DFT results

formula; symmetry; case; method; cubic anharmonicity of the forces at classical thermal amplitudes as a percentage of the harmonic term; four-phonon scattering as a percentage of all scattering of heat-carrying phonons; Wigner coherence term as a percentage of total κL
Na2PdO3; C2/m; at 300 K; DFT (r2SCAN); 16; 15; 3
BaSnOTe; Pnma; at 300 K; r²SCAN+rVV10; 21; 13; 15
Sc2Se3; R-3; at 600 K; DFT (r2SCAN); 26; 8; 12
MnFe2Sb2(PO4)6; R-3; at 300 K; r²SCAN+U; 13; 28; 49
LaAl(BO3)2; R-3; at 600 K; DFT (r2SCAN); 18; 15; 22
BaZrSi3O9; P-6c2; at 600 K; DFT (r2SCAN); 19; 15; 36
Sr2GaSiP; P21/m; at 600 K; r²SCAN+rVV10; 28; 16; 9
Ba2MgAs2; Cmc21; at 300 K; r²SCAN+rVV10; 18; 5; 4
CuSe2O5; C2/c; at 300 K; r²SCAN+rVV10; 15; 20; 14
Ca2Si9B36C; Cm; at 600 K; DFT (r2SCAN); 20; 3; 5
BiCoRuO6; P312; at 300 K; r²SCAN+U; 16; 8; 6
alpha-Co; P63/mmc; at 300 K; DFT (r2SCAN); 17; 29; 0.00